Pt3Au (#47) was studied in HSEsol, where its density of states within about 0.4 eV of the Fermi energy equals 0.886 states/eV per atom.